Computed values

HSE predicts that AgSeTe [I4mm] has a theoretical band gap of 0.00 eV. r²SCAN gives Hf4FeBi2 [I4/mcm] a Vzz(Hf) of 13.4 ×10²¹ V/m², an electric field gradient asymmetry η at the hafnium nucleus of 0.64, a magnitude of the Hf quadrupole coupling constant of 1089 MHz, a highest Hf NQR frequency of 223 MHz, a Vzz(Fe) of 2.24 ×10²¹ V/m² and an electric field gradient asymmetry η at the iron nucleus of 0.00. r²SCAN predicts that Mn₂Si₂Yb [I4/mmm] has a real part ε1 of the complex permittivity for 633 nm light of 16 and an ε2 at 633 nm of 21. r²SCAN gives Au₂BaZn₉ [I4₁/amd] a mean atoms-in-molecules (AIM) charge on Ba of 1.19 e, a mean atoms-in-molecules (AIM) charge on Au of -1.06 e and a mean atoms-in-molecules (AIM) charge on Zn of 0.10 e. r²SCAN gives Th5Fe19P12 [C2/m] a mean atoms-in-molecules (AIM) charge on Th of 1.77 e, a mean atoms-in-molecules (AIM) charge on Fe of 0.31 e and a mean atoms-in-molecules (AIM) charge on P of -1.23 e. r²SCAN+U predicts that CoO₁₆P₄V₃ [P1] has a 24 component of the elastic stiffness tensor in Voigt notation of -0.9 GPa, a 25 component of the elastic stiffness tensor in Voigt notation of 0.8 GPa, a 26 component of the elastic stiffness tensor in Voigt notation of 0.7 GPa, a 34 component of the elastic stiffness tensor in Voigt notation of 2.1 GPa, a 35 component of the elastic stiffness tensor in Voigt notation of -4.5 GPa and a 36 component of the elastic stiffness tensor in Voigt notation of 1.7 GPa. r²SCAN gives AuCuNi [Cmcm] a ρλ figure of merit along the worst transport axis of 9.66 ×10⁻¹⁶ Ω m² and a transport spin polarisation of 36 %. r²SCAN+rVV10 gives RbNaTeBr6 [P312] a mean energy of the filled bromine 4p states measured from the valence band edge of -1.22 eV. r²SCAN shifted to the HSE06 gap gives O₄SZn [Pmn2₁] a refractive index n (λ → ∞) of 1.71, an electronic dielectric constant of 2.93, an index of refraction at 589 nm of 1.73, a long-wavelength birefringence of 0.022, a birefringence (λ = 589 nm) of 0.022 and an Abbe value of 76. Measurements on O4SZn (zinkosite, Pnma) find a refractive index of 1.669 (at 589 nm). r²SCAN predicts that Y2ZrPt2 [P4/mbm] has a real part ε1 of the complex permittivity for 633 nm light of -0.69 and an ε2 at 633 nm of 21. GW (G₀W₀@r²SCAN) predicts that Lu₂MgS₄ thiospinel has a theoretical minimum direct energy gap of 3.69 eV, a Z factor at the valence band edge of 0.78, a Z(CBM) of 0.81, a theoretical Eg^SOC of 3.65 eV and a theoretical minimum direct band gap with spin-orbit coupling of 3.65 eV. r²SCAN predicts that Al₄Au₃InSr₂ [P4̄m2] has a bulk elastic modulus of 76 GPa. r²SCAN predicts that NbSnTa [I4mm] has an interband contribution to ε2 at 3 eV of 17 and an interband contribution to ε2 at 5 eV of 15. r²SCAN gives Sb₂Sc₆Se₃Te [C2/m] a density of states at the Fermi energy including spin-orbit interaction of 0.49 per eV per atom. r²SCAN gives NiSnTm [Pnma] a DOS at the Fermi level of 0.48 per eV per atom. r²SCAN predicts that Ag₄AuF₅ [Immm] has a net magnetization of 0.00 μB per atom.